First-principles data

Task: estimate the PET-OMAD-S (machine-learned potential) result for In2Al2N3As [Pmm2, orthorhombic].
Answer: atomic volume 15.3 Å3/atom